First-principles data

| Formula | Space group | Method | Mean effective mass m* of the heavier charge carrier [m_0] | Heavier-to-lighter carrier mean effective mass ratio |
|---|---|---|---|---|
| NbGaSr2O6 | C2/m | r2SCAN+rVV10 | 1.92 | 1.03 |